DFT results

crystal, symmetry, case, theory, remark, result
Nb4GaC2P, P-6m2, "Sn at the Ga position, substitution level 1/4", DFT-PBEsol, -, electronic DOS in a window of about ±0.4 eV centered on the Fermi energy 0.391 states/eV per atom
In3Al2PAs4, Imm2, -, SevenNet-0 (machine-learned potential), without LO-TO splitting, ω_max(Γ) 351 cm⁻¹
Ti2TaNbC3, R3m, "(11-20) surface, 7.7 Å film", DFT-PBEsol, -, work function Φ 3.55 eV
Ba2LaRhO6, Fm-3m, -, BLYP, -, net magnetic moment μ 0.20 μB per atom
Co6BPb2, Fm-3m, -, DFT (LDA), -, electronic DOS in a window of about ±0.4 eV centered on the Fermi energy 1.504 states/eV per atom; spin polarisation near the Fermi level -44.52 %; highest spin magnetic moment among all atomic sites 0.568 μB
Hf2PdCu2, P4/mbm, -, DFT-PBEsol, -, electronic DOS in a window of about ±0.4 eV centered on the Fermi energy 0.772 states/eV per atom
VRh3, Pm-3m, "Au at the Rh position, substitution level 1/24", v2-sregTM, -, electronic DOS in a window of about ±0.4 eV centered on the Fermi energy 0.773 states/eV per atom
IrCo4Cu3Al8, Pmm2, "Li at the Cu position (next to 8 Al, 5 Cu and 1 Ir), substitution level 1/6", DFT (LDA), doubtful: it includes the strain energy of another functional's geometry, substitution energy E_sub 0.07 eV
(110)-oriented V2Ru2Ga surface, Cmcm, thickness t = 5.9 Å, DFT-HSE06, doubtful: it includes the strain energy of another functional's geometry, surface energy per unit area 2.94 J/m^2
HfMoSn2Se8, -, "Bi substituting for Sn in a sheet, 1 in 6", MS1, doubtful: it includes the strain energy of another functional's geometry, substitution energy E_sub 0.03 eV
(11-20)-oriented Cs2PtF6 surface, P-3m1, thickness t = 9.3 Å, DFT (LDA), -, electron affinity 4.46 eV
TaRuGe, P-6m2, "(11-20) surface, 10.6 Å film", r2SCAN+rVV10, doubtful: it includes the strain energy of another functional's geometry, surface energy per unit area 2.70 J/m^2
Fe5Ga, Cmmm, "(100) surface, 7.8 Å film", DFT-r2SCAN, -, work function Φ 4.73 eV
Sn2SSe, R3m, "Ga substituting for Sn (next to 3 S), 1 in 14", DFT-HSE06, doubtful: it includes the strain energy of another functional's geometry, substitution energy E_sub 0.21 eV
Ti5Nb, Amm2, "(010) surface, 9.8 Å film", BEEF-vdW, -, electronic DOS in a window of about ±0.2 eV centered on the Fermi energy 1.510 states/eV per atom
Sc3SiSe2, Immm, -, r2SCAN+D3(BJ)-ATM, -, electronic DOS in a window of about ±0.4 eV centered on the Fermi energy 0.328 states/eV per atom
UBN, Cmcm, "(100) surface, 3.5 Å film", DFT-PBEsol, -, surface energy per unit area 2.77 J/m^2
WC-type WN, -, -, DFT-PBEsol, -, electronic DOS in a window of about ±0.4 eV centered on the Fermi energy 0.511 states/eV per atom
Y3Te2Se, I4/mmm, "(110) surface, 8.9 Å film", DFT-PBEsol, -, surface energy per unit area 0.48 J/m^2
Sr3CaZr4O12, Pm, -, DFT-r2SCAN, -, mean Sr–neighbor distance (8 nearest neighbors) 2.696 angstrom; mean Ca–neighbor distance (8 nearest neighbors) 2.622 angstrom
AuAl, I4/mcm, "Si at the Al position, substitution level 1/16", DFT-r2SCAN, -, lattice constant a 8.722 angstrom; c 4.785 angstrom; avg. dopant–NN distance (6 neighbors) 2.563 angstrom; relative change in volume per atom -0.668 %
Mn2PdNiSb2, R3m, "+2% in-plane biaxial strain, (0001)-oriented (pseudocubic {111})", DFT-PBEsol, -, electronic DOS in a window of about ±0.4 eV centered on the Fermi energy 0.311 states/eV per atom; spin polarisation near the Fermi level 55.08 %; highest spin magnetic moment among all atomic sites 3.779 μB
MgSc2Pd4Sn, R-3m, "(11-20) surface, 4.6 Å film", DFT-r2SCAN, doubtful, electronic DOS in a window of about ±0.2 eV centered on the Fermi energy 0.502 states/eV per atom
(11-20)-oriented BaCaCu2Si2 surface, P-3m1, thickness t = 4.1 Å, AM05, -, work function Φ 2.90 eV